| crystal | symmetry | case | functional | remark | result |
|---|---|---|---|---|---|
| the reaction MoO2Cl2* → MoO2Cl* + Cl* on Si-terminated tetragonal MoSi2(112) precovered with 4.8 Cl per nm² | - | 1.24 nm² cell | optB88-vdW//rev-vdW-DF2 | the same calculation in rev-vdW-DF2 missed its lab check on clean surfaces' barriers; the surface itself rearranges; the layer rearranges into a higher form than its reference, and a lower one may exist; no saddle, as the path falls straight to the products; the top lies below the separated reactants or products | maximum energy along the proposed reaction path, relative to the adsorbed reactant -0.13 eV; maximum energy along the proposed reaction path, relative to the gas-phase reactant -2.33 eV |
| oxygen-vacancy–hydrogen complex near the interface of an amorphous HfO2 film on amorphous Al2O3 | - | within non-crystalline HfO2, 5.5 Å from interface no. 1 | HSE06 | one site in one model; a metastable level; the passivant doesn't stay bonded at the defect; includes a wider rearrangement of the stack; its depth differs with its charge; this method missed its lab check | E(+2/+1) − EV, with EV of amorphous HfO2 2.14 eV |
| Zr on W's site in amorphous Ni55W45 | - | mean over sites | PBEsol on r2SCAN geometries | not checked against measurements; a learned potential made the glass; only 1 site gave a value; sites were chosen for an easy hop of the host's atom | vacancy binding energy, Eb, with a neighbouring W vacancy (positive if attractive) 0.35 eV |
| Ru | P63/mmc | Cu-O pair (Cu on Ru's site and interstitial O), 96-site supercell, 3.10 Å apart, sharing 2 host neighbours, O beside 4 Ru | RPBE on rescaled r2SCAN geometries | not checked against measurements; the interaction reaches far, so further shells and periodic images may matter | binding energy Eb (positive values indicate an attractive interaction) 0.134 eV |
| monoclinic ZrO2 | P21/c, monoclinic | germanium dopant on a zirconium site adjacent to a germanium dopant on a zirconium site (GeZr–GeZr), charge -1, spin 1/2, about C1 symmetry, nucleus: O with 1 Ge at 1.87 Å and 2 Zr at 2.09 to 2.11 Å, 1.87 Å from the atom with the most spin | r2SCAN on HSE06 geometries | this charge is never the stable one; in a test radical the isotropic part was over 25% off the all-electron value | isotropic hyperfine parameter a for ¹⁷O -20.8 MHz; axial component of the ¹⁷O hyperfine tensor, (A∥ − A_iso)/2 -9.74 MHz |
| Al(CH3CH(CH2)CH3)2(Me-amd) adsorbed on Al-terminated Ni2Al3(10-11) | - | Me-amd: N,N'-dimethylacetamidinate | detailed balance with unit sticking on r2SCAN+rVV10//rev-vdW-DF2 | the same calculation in rev-vdW-DF2 missed its lab check on binding energies | log10 of the thermal desorption rate constant k_des in s⁻¹ at 200 °C -4.1; log10 of the thermal desorption rate constant k_des in s⁻¹ at 300 °C 0.4; log10 of the thermal desorption rate constant k_des in s⁻¹ at 400 °C 3.6 |
| Si(OSiH3)(OH)2–OSiH3 + H2O (aqueous Si–O cleavage, SiO2 cluster model) | - | neat H₂O, associative path, 2 added explicit H₂O | ωB97M-V/C-PCM//B3LYP-D4 | this method missed its lab check; in ωB97M-V/SMD it lies below a neighboring minimum, so is no barrier from that side | Gibbs free energy change from the isolated reactants to the second transition state (hydrogen transfer) at 25 °C 91.9 kJ/mol; Gibbs free energy of the third transition state (Si–O cleavage with 2 H transfers) relative to the separated reactants at 25 °C 97.7 kJ/mol |
| wurtzite AlN | P63mc, hexagonal | zirconium dopant on an aluminum site adjacent to a beryllium dopant on an aluminum site (ZrAl–BeAl), charge +1, spin 1/2, about C1 symmetry, nucleus: Al with 4 N at 1.87 to 1.90 Å, 1.89 Å from the atom with the most spin, the higher in isotropic coupling's size of 2 such | DD-PBE0 on HSE06 geometries | - | ²⁷Al nuclear quadrupole coupling constant (NQCC) 4.83 MHz; Voronoi spin population of the atom -0.002 electrons |
| amorphous multicomponent oxide with In, Ga and Zn cations in a mole ratio of 1:4:1 | - | Ga atom (neighbours O at 1.91, 1.96 and 1.96 Å; H at 1.67 Å; nearest metal Ga at 2.64 Å; 1.67 Å from the defect) at an O vacancy with one H 2.2 Å away (charge 0; as H on metal; the missing O was bonded to 3 Ga; the metals nearest to the vacant site are Ga at 1.6 Å, Ga at 1.7 Å, Ga at 2.4 Å, Ga at 3.7 Å and Ga at 3.7 Å) | LAK on r2SCAN geometries | not checked against measurements; a learned potential made the glass; the isotropic part lacks core polarization; this form is never the stable one in HSE06 | isotropic ⁶⁹Ga hyperfine interaction A_iso -185 MHz; smallest-magnitude principal component of the ⁶⁹Ga HFC tensor -67.0 MHz; intermediate-magnitude principal value of the ⁶⁹Ga hyperfine tensor -243 MHz; ⁶⁹Ga hyperfine tensor eigenvalue of greatest magnitude -244 MHz |
| amorphous Ga-Zn-O with Ga:Zn = 1:5 | - | O atom (bonded to 1 Ga and 3 Zn; 2.68 Å from the defect) at interstitial H (charge -1; as a hydroxyl; nearest metals Ga at 2.4 Å, Zn at 2.6 Å, Zn at 2.7 Å, Zn at 2.8 Å and Zn at 2.8 Å) | r²SCAN | not checked against measurements; a learned potential made the glass; metals trap two of the electrons, and in HSE06 such forms are almost never as stable as charge +1; includes a lasting rearrangement of the glass; without the cell's charged background, about 0.2 eV higher per unit of positive charge; with the core hole its sign may differ | initial-state O 1s core-level binding energy shift relative to the O average in the defect-free film 0.20 eV; initial-state chemical shift of the O 1s XPS binding energy from the same atom's defect-free value 0.14 eV |
| ZB InP | - | phosphorus monovacancy adjacent to a silicon dopant on an indium site (VP–SiIn), charge 0, Cs symmetry, local vibrational mode: the 2nd highest of 6 | HSE06 at r2SCAN's lattice | - | harmonic vibrational frequency (64-site supercell, single k-point) 376 cm⁻¹ |
| (111) face of bare gold | - | ordered monolayer of the alkyne C14H26 (R-C≡CH → RCC* + ½ H2, R = dodecyl), coverage 4.58 molecules nm⁻², 1 per surface cell | BEEF-vdW on rev-vdW-DF2 geometries | not checked against measurements; without the herringbone reconstruction | SAM formation energy per molecule vs the unfunctionalized surface and gas-phase precursor (negative if exothermic) -0.01 eV; work function Φ of the uncoated substrate 5.34 eV |
| diamond-cubic Ge | - | substitutional carbon adjacent to substitutional arsenic (CGe–AsGe), overall spin moment 0 μB when the defect charge is +1, 1 μB when it is 0 | HISS + one-dimensional multiphonon theory with HSE06 coupling | a lower electronic state was found; the pair isn't bound at some charges; one vibration describes it poorly; other routes probably dominate; such values missed their lab check badly, and real capture can be far faster | direct multiphonon hole capture cross-section at 300 K, charge state 0 1.1e-20 cm² |
| β-phase Si3N4 (10-10) surface with areal densities of 4.5 NH2/nm² and 4.5 NH/nm² | - | band of the bend of NH bonded to Hf and Si (one mode per cell) at the reacting site after the step N-H* + HfCl4 → N-HfCl3* + HCl, 1.3 nm² surface cell | r2SCAN+rVV10 | not checked against measurements; the product may have lower forms | out-of-plane IR intensity per cell 86 km/mol |
| bare Ta(110) | - | ordered monolayer of the thiol C18H38S (R-SH → RS* + ½ H2, R = octadecyl), 3.72 molecules per nm², 2 per cell | BEEF-vdW on rev-vdW-DF2 geometries | this kind of calculation missed its lab check; such changes were mostly too negative | ΔΦ -2.08 eV |
| reaction Ni(iPr-dad)2(g) + 12 NH3(g) → Ni(s) + 16 HCN(g) + 26 H2(g) | - | iPr-dad: 1,4-diisopropyl-1,4-diazabutadiene | RPBE//rev-vdW-DF2 | this method missed its lab check, putting depositions too far uphill | electronic energy change of the reaction, ΔE 31.71 eV; ΔG_rxn (200 °C, each gas at 1 bar) 6.37 eV; ΔG_rxn (300 °C, each gas at 1 bar) 2.40 eV; ΔG_rxn (400 °C, each gas at 1 bar) -1.64 eV |
| (110) face of bare molybdenum | - | ordered monolayer of the carboxylic acid C12H22O2 (R-COOH → RCOO* + ½ H2, R = undec-10-enyl), coverage 4.09 molecules nm⁻², 2 per surface cell | optB88-vdW on rev-vdW-DF2 geometries | this kind of calculation missed its lab check; such changes were mostly too negative; noisy by about 0.05 eV; a carboxylate has bent over, and binds through its carbon too | ΔΦ -0.47 eV |
| TiSi2 (100) | Cmcm, orthorhombic | C49 phase with a < c < b, 15.9 Å-thick slab relaxed in a 1×1 cell, cleaved so that one atomic plane's atoms go partly to each side, 1 Ti and 1 Si per cell on top of one surface and 1 Ti and 3 Si per cell on the other, surface with 1 Ti and 3 Si per cell on top, Si atom at a depth of 0.98 Å from the outermost atom | r²SCAN | r2SCAN probably overstates the clean faces' magnetism | atomic displacement along the outward surface normal from the bulk-truncated position 0.03 Å; lateral displacement relative to the bulk-terminated position 0.15 Å; Bader charge -0.58 e; minimum Si-Si distance 2.345 Å; atomic moment μat 0.00 μB |
| tetragonal P42/nmc Hf0.5Zr0.5O2 with C occupying 3.12% of anion sites and compensating V_O on 3.12% of O sites | - | fully relaxed Hf16Zr16C2O60 supercell, one special quasi-random structure | r2SCAN+rVV10 | - | effective coordination number (ECN) of Hf 6.6; average bond distance of Hf to its bonded neighbors 2.138 Å; effective coordination number (ECN) of Zr 6.8; average bond distance of Zr to its bonded neighbors 2.172 Å; effective coordination number (ECN) of O 3.4; average bond distance of O to its bonded neighbors 2.154 Å |
| O_i in the interfacial region of SiO2 on Si(001) | - | 0.4 Å into the Si from interface 1, bonded to 2 Si at charge +2, bonded to 2 Si at charge -2 | HSE06 | one site in one model; the defect moves or rebonds away from this site | total spin magnetic moment (q = 0) 0.00 μB; length of the shortest bond formed by the O atom, with Si, charge state 0 1.617 Å; IAO atomic charge of O for the defect in charge state 0 -0.89 e |
| amorphous In-Ga-O with In:Ga = 1:1 | - | O atom (neighbours In at 2.05 Å (which has 4 O), In at 2.16 Å (5 O), In at 2.31 Å (6 O), In at 2.35 Å (6 O); 2.18 Å from the defect) at an O vacancy (charge +2; the missing O was bonded to 3 In and 1 Ga; nearest metals In at 2.4 Å, In at 2.4 Å, Ga at 2.5 Å, In at 2.6 Å and Ga at 3.1 Å), spectrum broadened by 1 eV, photon energies calibrated using the experimental ZnO peak | LAK with a full core hole on r2SCAN geometries | not checked against measurements; a learned potential made the glass; includes a lasting rearrangement of the glass | peak absorption cross section at the oxygen K edge (1st peak out of 3) 1.21 Mb; peak absorption cross section at the oxygen K edge (2nd peak out of 3) 0.55 Mb; O K-edge XANES intensity at the top of peak 3 of 3 (as a cross section) 0.52 Mb |
| clean (100) surface of copper | - | S atom (bonded to 2 H, and to Cu of the surface) of intact adsorbed H2S, adsorbate coverage of 0.99 per nm² | r2SCAN on r2SCAN+rVV10 geometries | - | ground-state Bader charge of S 0.01 e; Bader charge of S with the core hole (hole charge included) -0.17 e; change in adsorbate Bader electron population from the ground state to the core-hole state (overestimates electron transfer) 0.67 |
| atomic carbon adsorbed as a layer on Rh(100) | - | supercell area of 1.16 nm² | RPBE//rev-vdW-DF2 | the surface itself rearranges | average formation energy per adsorbate at a coverage of 15.5 nm⁻², relative to gas-phase CH4 and H2 1.82 eV |
| a-InGaZnO4 surface, OH coverage 6.9 nm⁻² | - | reaction O-H* + O-GaEt2* → (O)2GaEt* + C2H6 (later ligand exchange; following O-H* + GaEt3 → O-GaEt2* + C2H6; the grafted Ga is bonded to two O of the surface), 1.16 nm² supercell | HSE06-D3(BJ)//r2SCAN+rVV10 | not checked against measurements; one patch of a glass that a learned potential made | reaction energy ΔEr to the isolated products 0.01 eV; reaction energy, final state = products on the surface before desorption 0.90 eV |